Computed values

At the DFT-HSE06 level, Tc on Hf's site in monoclinic HfO2 in P21/c (charge +2, spin 1/2, about C1 symmetry) shows a net unpaired spin on all hafnium atoms combined of 0.01 electrons, a net unpaired spin on all oxygen atoms combined of 0.17 electrons and a net unpaired spin on all technetium atoms combined of 0.82 electrons.